According to PET-OMat-S (machine-learned potential), Zn$_{3}$NiGdCe (Pmm2) ((1,1) superlattice) has a Debye characteristic temperature from elastic data of 222.5 K.
According to PET-MAD-S 1.6+D3(BJ) (machine-learned potential), ordered MgSnSb$_{0.5}$P$_{0.5}$As (P1) ((1,1) superlattice) has a Debye characteristic temperature from elastic data of 245.4 K.
According to SevenNet-0 (machine-learned potential), Cr$_{5}$W (Cmmm) has a Debye characteristic temperature from elastic data of 275.3 K.
According to PET-OMAD-S (machine-learned potential), Ti2HfTaC2N2 (Cm) (1 + 1 superlattice) has a Debye characteristic temperature from elastic data of 615.7 K.
At the PBEsol level, InAlPt (P4/nmm) ((1,1) superlattice) shows a Debye characteristic temperature from elastic data of 235.9 K.
According to PBEsol, VNbC$_{2}$ (Pmmn) ((2,2) superlattice) has a Debye characteristic temperature from elastic data of 843.7 K.
According to r²SCAN, ordered Sc$_{0.5}$In$_{0.5}$N (Pmm2) ((3,3) superlattice) has a Debye characteristic temperature from elastic data of 421.6 K.
At the EAM (force field) level, PtNi$_{4}$Fe (Amm2) shows a Debye characteristic temperature from elastic data of 353.5 K.
At the PET-OMat-S (machine-learned potential) level, ordered Ba$_{0.5}$Sr$_{0.5}$Sb$_{2}$ (Pm) ((1,1) superlattice) shows a Debye characteristic temperature from elastic data of 175.9 K.
According to LDA, FeVNb (Pmmn) ((2,2) superlattice) has a Debye characteristic temperature from elastic data of 429.3 K.
At the SevenNet-0 (machine-learned potential) level, PtTiSi$_{2}$ (Cmcm) (remark: doubtful: it relaxed to a cell whose proportions differ from the given one's by over 8%) shows a Debye characteristic temperature from elastic data of 201.0 K.
According to PET-OMAD-S (machine-learned potential), Ga4P2SbAs (Pm) (2 + 2 superlattice) has a Debye characteristic temperature from elastic data of 321.4 K.
According to PET-OMat-S (machine-learned potential), Pt$_{2}$NbTiSi$_{2}$ (Pmc2$_{1}$) ((1,1) superlattice) has a Debye characteristic temperature from elastic data of 384.4 K.
At the SevenNet-0 (machine-learned potential) level, TiZrHfN (Cm) ((1,1) superlattice) shows a Debye characteristic temperature from elastic data of 271.2 K.
According to r²SCAN, ordered In$_{0.5}$Ga$_{0.5}$P (P3m1) ((3,3) superlattice) has a Debye characteristic temperature from elastic data of 357.4 K.
At the PBEsol level, Mg2LiY (P4/mmm) (1 + 1 superlattice) shows a Debye characteristic temperature from elastic data of 300.1 K.
According to SevenNet-0 (machine-learned potential), Sr2CaMgPb2 (Pmc21) (1 + 1 superlattice) has a Debye characteristic temperature from elastic data of 156.9 K.
According to LDA, ordered MnCoSi$_{0.5}$Ge$_{0.5}$ (P$\bar{6}$m2) ((1,1) superlattice) has a Debye characteristic temperature from elastic data of 481.9 K.
According to PET-OMAD-S (machine-learned potential), trigonal Zr₂Pd₄ZnGa (No. 164) (1 + 1 superlattice) has a Debye characteristic temperature from elastic data of 287.9 K.
At the PET-MAD-S 1.6 (machine-learned potential) level, ordered Cu$_{3}$Si$_{0.5}$Ge$_{0.5}$ (Pmm2) ((1,1) superlattice) shows a Debye characteristic temperature from elastic data of 375.1 K.
At the SevenNet-l3i5 (machine-learned potential) level, TiHfN (P2/m) shows a Debye characteristic temperature from elastic data of 338.0 K.
At the PET-OMAD-S (machine-learned potential) level, ordered Ba$_{0.5}$Ca$_{0.5}$S$_{0.5}$Te$_{0.5}$ (P2$_{1}$/m) shows a Debye characteristic temperature from elastic data of 247.0 K.
At the PBEsol level, trigonal K₆OSeS (No. 164) (2 + 2 superlattice) shows a Debye characteristic temperature from elastic data of 250.7 K.
At the r²SCAN level, CoFeNbMg (P4/mmm) ((2,2) superlattice) shows a Debye characteristic temperature from elastic data of 516.2 K.
At the MACE-MPA-0 (machine-learned potential) level, Cu$_{2}$Pt$_{2}$IrCo (C2/m) ((1,1) superlattice) shows a Debye characteristic temperature from elastic data of 328.9 K.
At the PET-MAD-S 1.6 (machine-learned potential) level, GaIn$_{3}$PtPd (Cmme) ((1,1) superlattice) shows a Debye characteristic temperature from elastic data of 169.0 K.
According to PET-OMat-S (machine-learned potential), Rh5Pb (Cmmm) has a Debye characteristic temperature from elastic data of 324.4 K.
According to PBEsol, CuNiLa$_{2}$As$_{2}$ (P$\bar{6}$m2) has a Debye characteristic temperature from elastic data of 313.0 K.
According to SevenNet-l3i5 (machine-learned potential), PdIr$_{2}$CoSi$_{2}$Ge$_{2}$ (Pm) ((1,1) superlattice) has a Debye characteristic temperature from elastic data of 251.1 K.
At the MACE-MPA-0 (machine-learned potential) level, SrCo2Ga (Pmmn) shows a Debye characteristic temperature from elastic data of 235.1 K.
According to MACE-MPA-0 (machine-learned potential), FeZnNa$_{2}$F$_{6}$ (C2/m) ((1,1) superlattice) has a Debye characteristic temperature from elastic data of 331.7 K.
At the PBEsol level, AuAgSr$_{2}$Ba$_{2}$O$_{4}$F$_{2}$ (C2/m) ((4,4) superlattice) shows a Debye characteristic temperature from elastic data of 166.4 K.